HSE06 hybrid DFT gives Ca2Pd6Ga (0 0 1) (space group C2/m, #12) (5.9 Å film) a calculated bandgap of 0.0 eV.
HSE06 hybrid DFT predicts that DyCd (space group Pm-3m) has a calculated bandgap of 0.0 eV.
HSE06 hybrid DFT gives Ba2SrReO6 (space group C2/m, #12) a calculated bandgap of 0.0 eV.
r2SCAN meta-GGA predicts that MoRh3Al2 (1 1 0) (space group P4/mmm, #123) (6.1 Å film) has a calculated bandgap of 0.0 eV.
HISS predicts that orthorhombic SrNbO3 (1 0 0) (5.7 Å film) has a calculated bandgap of 0.0 eV.
PBEsol+D3(BJ) predicts that Be2ZnTe3 (space group Cc, #9) has a calculated bandgap of 1.9 eV.
HSE06 hybrid DFT gives Mg2V3O8 (1 0 0) (space group C2/m, #12) (4.9 Å film) a calculated bandgap of 2.4 eV.
LAK predicts that Mg3PdGa (space group Pmmn, #59) has a calculated bandgap of 0.0 eV.
HSE06 hybrid DFT predicts that a (110) film of WRu2Si (about 8 Å thick (on the ordered crystal's own axes)) has a calculated bandgap of 0.0 eV.
HSE06 hybrid DFT gives the (11-20) surface of CsSrSbBr6 (space group P312) (3.8 Å film) (remark: doubtful: the cells may differ in a second way, such as a distortion that only some of them made, so their differences needn't come from the stated change) a calculated bandgap of 3.0 eV.
DFT (PBEsol) gives the (110) surface of TiNbMnRu (space group P4mm) (15.0 Å film) a calculated bandgap of 0.0 eV.
HISS predicts that the (010) surface of Pb2Sn2SeTe3 (space group C2/m) (11.1 Å film) has a calculated bandgap of 0.4 eV.
DFT (PBEsol) gives CaNbO3 (space group R-3m, #166) a calculated bandgap of 0.0 eV.
HISS+SOC gives SrSnTeO6 (space group P312, #149) a calculated bandgap of 5.7 eV.
DFT-LDA predicts that Ga3Al2N2As3 (space group R3m, #160) has a calculated bandgap of 0.0 eV.
HSE06 hybrid DFT gives Ga2AlAsSb2 (space group P1, #1) a calculated bandgap of 1.0 eV.
DD-r2SCANH gives W4S6TeSe (space group Pm, #6) a calculated bandgap of 1.3 eV.
HSE06 hybrid DFT gives Hf6CN2 (space group P-31m, #162) a calculated bandgap of 0.0 eV.
r2SCAN meta-GGA predicts that HfTiTa2Ge2 (1 0 0) (space group I4mm, #107) (7.6 Å film) has a calculated bandgap of 0.0 eV.
HSE06 hybrid DFT predicts that IrPtCo6Si4 (space group Pm) has a calculated bandgap of 0.0 eV.
r2SCAN+rVV10 predicts that SnFBr (space group P21/m) has a calculated bandgap of 2.8 eV.
PBEsol+D3(BJ) gives Ge4Sn3Si3C6 (space group Cm, #8) a calculated bandgap of 0.0 eV.
TM gives Zn2AlNO2 (1 0 0) (space group Cmc2_1, #36) (14.2 Å film) a calculated bandgap of 1.9 eV.
HSE06 hybrid DFT predicts that the (110) surface of RbKAu2 (space group Amm2) (10.0 Å film) has a calculated bandgap of 0.9 eV.